First-principles data

HSE06 gives Al-on-Si substitution near the SiO₂/polar Al₀.₂₅Ga₀.₇₅N interfaces (5.7 Å into the amorphous SiO2 from interface 2, the N face, (000-1), of Al0.25Ga0.75N against SiO2, at a site bonded to 4 O) (remark: one site in one model; a metastable level; includes a wider rearrangement of the stack; involves a charge at which the stack's own anions bond to each other; not converged with the cell's size; this method missed its lab check) a thermodynamic charge transition level ε(+2/+1) referenced to the Al₀.₂₅Ga₀.₇₅N valence band maximum of 0.73 eV, a depth of the (+2/+1) level below the Al₀.₂₅Ga₀.₇₅N conduction band minimum of 2.99 eV, a thermodynamic transition level ε(+2/+1) relative to the valence band maximum of amorphous SiO₂ of 1.56 eV and a trap depth below the conduction band of amorphous SiO₂, +2/+1 transition of 5.91 eV.
TASK predicts that an N vacancy with added F near the Al₂O₃/Al₀.₂₅Ga₀.₇₅N(0001) interface (1.5 Å into the Al0.25Ga0.75N from interface 1, the Ga face, (0001), of Al0.25Ga0.75N against Al2O3) (remark: one site in one model; a metastable level in HSE06; the same calculation in HSE06 missed its lab check) has a thermodynamic charge transition level ε(+2/+1) referenced to the Al₀.₂₅Ga₀.₇₅N valence band maximum of 2.59 eV and a thermodynamic charge transition level ε(+1/0) referenced to the Al₀.₂₅Ga₀.₇₅N valence band maximum of 1.82 eV.